1T-PdSe2 [P-3m1], (11-20) surface, 5.6 Å film; DFT (PBEsol); specific surface energy 0.79 J m-2
TaNiCu (11$\bar{2}$0) surface [P$\bar{6}$m2, No. 187], film 8.3 angstroms in thickness; rMS-RPBEl (remark: doubtful: it includes the strain energy of another functional's geometry); specific surface energy 2.53 J m-2
lithium aluminum selenide (LiAlSe2) [Pna21, #33], (010) surface plane, slab thickness = 8.3 Å; PET-OMAD-S+D3(BJ) (machine-learned potential); specific surface energy 0.71 J m-2
distrontium stannate (Sr$_2$SnO$_4$) [Cmce, No. 64], (110) slab, film 5.2 angstroms in thickness; rigid-ion Morse (force field); specific surface energy 1.34 J m-2
Ni$_2$CuSb (110) surface [Fm$\bar{3}$m, No. 225], film 6.3 angstroms in thickness; HSE06 hybrid DFT (remark: doubtful: it includes the strain energy of another functional's geometry); specific surface energy 1.20 J m-2
Mg$_3$RhPt$_2$ (10$\bar{1}$0) surface [P$\bar{3}$m1, No. 164], film 3.8 angstroms in thickness; DFT (PBEsol); specific surface energy 1.79 J m-2
TiTaMoCo [F-43m], (110) surface, 8.7 Å film; r2SCAN meta-GGA; specific surface energy 2.69 J m-2
SrCuPtGe$_2$ (100) surface [I$\bar{4}$m2, No. 119], film 12.9 angstroms in thickness; HISS (remark: doubtful: it includes the strain energy of another functional's geometry); specific surface energy 0.92 J m-2
Zr2ZnAl [Amm2], (010) surface, 5.0 Å film; MACE-MPA-0 (machine-learned potential); specific surface energy 1.59 J m-2
Y$_6$C$_2$NTe$_3$ (010) surface [C2/m, No. 12], film 5.6 angstroms in thickness; r2SCAN meta-GGA; specific surface energy 1.36 J m-2
HfNbCS [P-6m2], (11-20) surface, 6.6 Å film; HSE06 hybrid DFT (remark: doubtful: it includes the strain energy of another functional's geometry); specific surface energy 2.28 J m-2
PtNi$_2$ (100) surface [C2/m, No. 12], film 11.6 angstroms in thickness; HSE06 hybrid DFT (remark: doubtful: it includes the strain energy of another functional's geometry); specific surface energy 1.55 J m-2
Mg4HfAg5 [P4/mmm], (101) surface, 12.5 Å film; HISS (remark: doubtful: it includes the strain energy of another functional's geometry); specific surface energy 1.19 J m-2
TiPd$_8$ (001) surface [I4/mmm, No. 139], film 7.7 angstroms in thickness; r2SCAN meta-GGA; specific surface energy 1.83 J m-2
Ga5NP4 [Imm2], (100) surface, 7.4 Å film; r2SCAN meta-GGA; specific surface energy 0.83 J m-2
Pd5Ag2 [C2/c], (001) surface, 10.7 Å film; DFT-LDA (remark: doubtful: it includes the strain energy of another functional's geometry); specific surface energy 2.15 J m-2